AlP (space group F-43m) doped with 3.8×10²⁰ cm⁻³ Be occupying 1.56% of the Al sublattice, periodic array of neutral dopants, at the undoped r2SCAN lattice, no spin-orbit coupling by TASK on r2SCAN geometries (remark: not checked against measurements) -> rms hole–impurity matrix element times supercell volume at momentum transfer 0.50 Å⁻¹, 0.12 eV from the band edge 33 eV Å³
P-4m2 GaAlAs2 with 6.8×10²⁰ Be atoms/cm³ occupying 6.25% of the Ga positions, ordered alloy, periodic array of neutral dopants, at the undoped r2SCAN lattice, no spin-orbit coupling by TASK on r2SCAN geometries (remark: not checked against measurements) -> rms hole–impurity matrix element times supercell volume at momentum transfer 0.55 Å⁻¹, 0.21 eV from the band edge 15 eV Å³
BAs (F-43m) with Ge on 1.56% of the As sites (5.7×10²⁰ cm⁻³), periodic array of neutral dopants, at the undoped r2SCAN lattice, no spin-orbit coupling by LAK on r2SCAN geometries (remark: not checked against measurements) -> rms hole–impurity matrix element times supercell volume at momentum transfer 0.57 Å⁻¹, 0.35 eV from the band edge 34 eV Å³
AlP (F-43m) with 6.25% of the Al atoms replaced by Zn (1.5×10²¹ cm⁻³), periodic array of neutral dopants, at the undoped r2SCAN lattice, no spin-orbit coupling by TASK on r2SCAN geometries (remark: not checked against measurements) -> rms hole–impurity matrix element times supercell volume at momentum transfer 0.81 Å⁻¹, 0.16 eV from the band edge 87 eV Å³
AlSb (F-43m) with Mg on 6.25% of the Al sites (1.1×10²¹ cm⁻³), periodic array of neutral dopants, at the undoped r2SCAN+rVV10 lattice, no spin-orbit coupling by TASK on r2SCAN geometries (remark: not checked against measurements) -> rms hole–impurity matrix element times supercell volume at momentum transfer 0.72 Å⁻¹, 0.22 eV from the band edge 83 eV Å³